When a Mo atom (bonded to 6 C, and to Ga of the surface) of intact adsorbed Mo(CO)6 on bare (010)-oriented β-Ga2O3 surface (coverage 0.73 × 10¹⁴ cm⁻²) is calculated with r2SCAN+rVV10 (remark: the surface is metastable, as it has a lower form), the shortest bond length Mo-C is 1.98 Å, the longest bond length Mo-C is 2.25 Å, the bond length Mo-Ga (to the surface) is 2.73 Å and the height above the adsorbate-free surface's top heavy atom is 2.7 Å.